Simulation summary

When substitutional Tc on the Ga site in InGaZnO₄ (P2/m, No. 10) (Ga and Zn ordered in rows, charge 0, spin 2, about Cs symmetry, nucleus: O with 1 Ga at 1.84 Å, 1 Zn at 1.99 Å and 1 Tc at 2.03 Å, 2.03 Å from the atom with the most spin, mean of 2 alike) is calculated with PBEsol on HSE06 geometries, the isotropic ¹⁷O HFCC is -9.13 MHz, the ¹⁷O anisotropic hfi parameter (A∥ − a)/2 is 1.16 MHz, the ¹⁷O quadrupolar coupling constant CQ is 3.85 MHz and the N↑ − N↓ in the atom's Voronoi cell is 0.166 electrons.

When the aqueous cleavage of the Si-N bond of Si(OPO(OH)2)(OH)2-NHSiH3 (a cluster model of nitride in phosphoric acid) by HF with H3PO4 (3 further explicit waters, etchant at 1 mol/L, its parts already together, associative path) is calculated with ωB97M-V/SMD//B3LYP-D4 (remark: this method missed its lab check), the ΔE_elec of the reactant complex vs. separated reactants is -68.6 kJ/mol, the electronic energy of the Si–O bond-forming first transition state with respect to the separated reactants is -44.5 kJ/mol, the relative electronic energy of the first intermediate (adduct, separated reactants = 0) is -89.1 kJ/mol, the SCF energy of TS2 relative to the separated reactants, Si-F bond making with H transfer is -61.0 kJ/mol, the ΔE_elec of INT2 (adduct) vs. separated reactants is -126.5 kJ/mol and the electronic energy of the silicon–oxygen bond cleavage transition state (TS3) referenced to the infinitely separated reactants is -74.9 kJ/mol.

When InGaZnO4 (R3m) with Re on 11.1% of the Ga sites (1.4×10²¹ cm⁻³) (crystal with Ga and Zn in separate layers, periodic array of neutral dopants, at the undoped r2SCAN lattice, site symmetry m, no spin-orbit coupling) is calculated with LAK on r2SCAN geometries (remark: not checked against measurements; another form is close in energy, and other methods may prefer it), the computed majority-spin in-gap impurity band centroid above the valence band edge is 1.31 eV, the computed minimum energy E_min of the impurity-derived majority-spin gap states (vs. VBM) is 1.07 eV, the computed top of the majority-spin in-gap impurity band relative to the VBM is 1.49 eV, the majority-spin in-gap impurity band (IB) filling factor is 100 %, the Re contribution to the majority-spin impurity band in the band gap is 64 % and the contribution from the neighbours of Re to the impurity band in the band gap (majority spin) is 22 %.

We ran DFT-PBEsol on Si self-diffusion along the Σ5 (001) twist grain boundary in diamond-cubic Si (charge 0) (remark: not checked against measurements) and found that its Si vacancy migration energy along [310] is 1.55 eV, its Si vacancy migration energy along [1̄30] is 1.55 eV, its Em of the Si self-interstitial along [310] is 0.86 eV and its Em of the Si self-interstitial along [1̄30] is 0.93 eV.

When CCHCHC adsorbed on Pt(111) is calculated with r2SCAN+rVV10//rev-vdW-DF2 (remark: the same calculation in rev-vdW-DF2 missed its lab check), the formation energy referenced to gas-phase CH₄ and H₂ is 4.60 eV.

When CH₃CH₂CHC adsorbed on the Al/Cu-terminated (001) surface of η2-CuAl, indexed with b < c < a is calculated with rev-vdW-DF2 (remark: this method missed its lab check), the formation energy referenced to gas-phase CH₄ and H₂ is 3.97 eV.

When the F-P pair (F_C–P_C) in 4H-SiC (P6₃mc, No. 186) (4H polytype, charge +1, spin 1/2, on the quasi-cubic site of C and the quasi-cubic site of C, about C1 symmetry, nucleus: Si with 3 C at 1.86 to 1.88 Å, with the most spin) is calculated with PBEsol on HSE06 geometries, the N↑ − N↓ in the atom's Voronoi cell is 0.335 electrons.

When a surface Hf atom (bonded to 7 O, and to S of the adsorbate; 1.5 Å below the adsorbate-free surface's top heavy atom) beside reacted MeSH (split into CH3S (on Hf) and H (on O)) on bare monoclinic HfO2(-111) (coverage 0.76 per nm²) is calculated with r2SCAN ΔSCF on r2SCAN+rVV10 geometries (remark: its lab check passed, but had no case like this; other products may be lower; less sure for a transition metal in a compound), the XPS chemical shift of Hf 4f7/2 from the substrate component is 0.09 eV, the Hf 4f7/2 CLS in the initial-state approximation, relative to the substrate peak is 0.08 eV and the core-hole screening contribution to the Hf 4f7/2 BE shift relative to the substrate signal is 0.01 eV.

We ran DFT (r2SCAN) on a Zn atom (bonded to 4 O; 3.91 Å from the defect) at an O vacancy with one H 3.6 Å away (charge -1; as H on metal; the missing O was bonded to 1 In, 2 Ga and 1 Zn; the metals nearest to the vacant site are Ga at 1.3 Å, In at 1.7 Å, Zn at 2.7 Å, Ga at 3.1 Å and Zn at 3.3 Å) in non-crystalline In–Ga–Zn oxide with [In]:[Ga]:[Zn] = 2:1:3 (remark: such values missed their lab check; a learned potential made the glass; metals trap two of the electrons, and in HSE06 such forms are almost never as stable as charge +1) and found that its QCC C_Q for Zn-67 is 38.2 MHz and its EFG asymmetry parameter η is 0.73.

When a Zn atom (bonded to 4 O; 3.84 Å from the defect) at an O vacancy holding one H (charge +1; as H on metal; the missing O was bonded to 1 Ga and 2 Zn; nearest metals Zn at 1.7 Å, Zn at 1.9 Å, Ga at 2.4 Å, Zn at 2.8 Å and Zn at 2.8 Å) in amorphous ternary oxide containing gallium and zinc in a mole ratio of 1 to 5 is calculated with DFT (r2SCAN) (remark: not checked against measurements; a learned potential made the glass; without the cell's charged background, about 0.2 eV higher per unit of positive charge; with the core hole its sign may differ), the initial-state zinc 1s core-electron binding energy minus its mean value in the film without defects is -0.33 eV and the initial-state Zn 1s core-level shift (CLS) from the same atom's binding energy in the pristine structure is -0.04 eV.

We ran HSE06 on r2SCAN+rVV10 geometries on polar orthorhombic (Pca21) HfO2 with La on 6.25% of the cation sites and Nb on 6.25% of the cation sites (clamped to the polar phase's (001) plane at +2% biaxial strain, in its own lowest orientation, one quasi-random Hf28La2Nb2O64 cell) (remark: not checked against measurements) and found that its highest occupied level relative to that of the polar Pca2_1 film, aligned at the anions is 0.01 eV and its conduction-band offset relative to the polar Pca21 film (anion-aligned) is 0.00 eV.

We ran DFT (r2SCAN) on Mn migration by the interstitial mechanism in zinc-blende SiGe (F-43m) (an ordered alloy, path: the lowest for long-range travel, charge 0) (remark: an unconfirmed saddle; not checked against measurements) and found that its activation energy for migration is 0.58 eV, its pressure derivative of the migration barrier, dE_m/dP is 4.9 Å^3, its dE_m/dε for in-plane biaxial strain, (001) plane (ε > 0 in tension, min. over orientations) is -38 meV/%, its strain derivative of the migration barrier for biaxial strain in the (001) plane (tensile positive), maximum over orientations is -24 meV/%, its (∂Em/∂ε)_min over orientations, uniaxial stress along [110], tension positive is -22 meV/% and its (∂Em/∂ε)_max over orientations, uniaxial stress along [110], tension positive is -6 meV/%.